crystal  symmetry  system  method  calculated direct gap Eg,dir [eV]
Bi2InGaO6  P-6m2  -  HSE06@PBE  3.130
monoclinic ZrHfSrBaO6  P2/m  at 4 gigapascals  LDA  3.448